Calculated properties

Compound, Symmetry, Case, Method, Computed smallest direct gap [eV], observed
Sn3N4, I-43d, -, HSE06@PBE, 1.037, "Sn3N4 (γ, spinel, Fd-3m): band gap 1.6 eV (direct, approximate)"
ZnPbSn2O6, "Cm, #8", -, DFT-PBE, 2.038, -
CdInAlO4, "R3m, #160", on the lattice of MgInAlO4, DFT-r2SCAN, 2.156, -
SnS2, "I-42d, #122", -, GW (G0W0@LDA), 3.035, "SnS2 (CdI2 type, P-3m1): smallest direct gap 2.88 eV (single crystal, forbidden direct transitions, optical absorption)"